Cr₃Mo₄N₈Ti (P3m1) by MACE-MPA-0 (machine-learned potential) → lowest zone-center optical phonon frequency (negative if imaginary) 61.05 cm⁻¹
ordered W₀.₅Mo₀.₅S₂ (P-6m2), (0001) plane strained biaxially by +3% by PBE+D3(BJ) → theoretical min. direct gap 1.232 eV; vs measured: unstrained W0.5Mo0.5S2 (alloy, P63/mmc): smallest direct gap = 1.86 eV (300 K, A exciton transition energy, exciton binding not added)
alpha-quartz O₂Si, -1% axial strain in the [0001] direction by DFT (PBEsol) → lowest zone-center optical phonon frequency (negative if imaginary) 125.3 cm⁻¹, mean electronic dielectric constant ε∞ 2.490, static refractive index n(0) averaged over directions 1.578, extraordinary minus ordinary refractive index 0.006; vs measured: unstrained O2Si (quartz, P3121): refractive index = 1.55 (average index), size of the birefringence = 0.0091 (single crystal, at 600 nm); unstrained O2Si (α-quartz, P3121): electronic permittivity = 2.4
AgP2BiSe6, sheet, -3% biaxial strain in its plane by DFT (PBE) → average nearest-neighbor distance 2.333 Å, thickness between the outermost atoms 3.670 Å, shortest Se nearest-neighbour distance 2.199 Å, maximum distance from Se to its first-shell neighbors 2.213 Å